r2SCAN predicts that WAs2 (No. 12) has a mean density of states in a window of roughly ±0.2 eV centred on EF of 0.360 states/eV per atom.